Calculated properties

Crystal	System	Method	Remark	ε_vert(-2→-1) − E_VBM(monoclinic HfO2) [eV]	Reorganization energy in the final charge state, q = -2 → -1 [eV]	Total mass-weighted displacement, -1/-2 [amu^½ Å]
C on Hf's site near the interface of monoclinic HfO2(001) on amorphous SiO2	distance from interface 2 into m-HfO2: 0.4 Å, site bonded to 7 oxygen atoms	HSE	one site in one model; a metastable level; includes a wider rearrangement of the stack; its depth differs with its charge; this method missed its lab check; includes rebonding	1.36	2.20	13.2